First-principles data

LAK on r2SCAN geometries predicts that an O atom (bonded to 2 In, 1 Ga and 1 Zn; 3.20 Å from the defect) at an O vacancy (charge +2; the missing O was bonded to 2 In and 1 Ga; nearest metals Ga at 1.7 Å, In at 2.5 Å, In at 2.7 Å, Zn at 3.1 Å and In at 3.4 Å) in low-density a-InGaZnO4 (ρ = 4.75 g/cm³) (remark: such values missed their lab check; a learned potential made the glass) has a nuclear quadrupole coupling constant C_Q of ¹⁷O of -1.83 MHz.